DFT results

With r²SCAN+SOC, we obtain for electrons in the conduction band of chalcopyrite magnesium silicon diphosphide a Seebeck coefficient α for a doping density of 1e+18/cm³ at room temperature of -360 μV K⁻¹, a Seebeck coefficient α for a doping density of 1e+19/cm³ at room temperature of -174 μV K⁻¹ and a Seebeck coefficient α for a doping density of 1e+20/cm³ at room temperature of -51 μV K⁻¹.
With HSE06+SOC, we obtain for electrons in the conduction band of HfTi$_2$N$_4$ [#63] a Seebeck coefficient α for a doping density of 1e+18/cm³ at room temperature of -10 μV K⁻¹, a Seebeck coefficient α for a doping density of 1e+19/cm³ at room temperature of -13 μV K⁻¹, a Seebeck coefficient α for a doping density of 1e+20/cm³ at room temperature of -34 μV K⁻¹ and a Seebeck coefficient α for a doping density of 1e+21/cm³ at room temperature of -16 μV K⁻¹.
With r²SCAN+SOC, we obtain for electrons in the conduction band of SrZrGe$_2$O$_7$ [#5] a Seebeck coefficient α for a doping density of 1e+18/cm³ at room temperature of -403 μV K⁻¹, a Seebeck coefficient α for a doping density of 1e+19/cm³ at room temperature of -213 μV K⁻¹ and a Seebeck coefficient α for a doping density of 1e+20/cm³ at room temperature of -69 μV K⁻¹.
Calculations on electrons in the conduction band of Cu$_3$GaAl$_2$Se$_6$ [#5] with r²SCAN+SOC yield a Seebeck coefficient α for a doping density of 1e+18/cm³ at room temperature of -246 μV K⁻¹, a Seebeck coefficient α for a doping density of 1e+19/cm³ at room temperature of -91 μV K⁻¹ and a Seebeck coefficient α for a doping density of 1e+20/cm³ at room temperature of -24 μV K⁻¹.